Computed values

CdSnP2 [P-4m2, no. 115]; r2SCAN+rVV10; volume 25.1 Å³/atom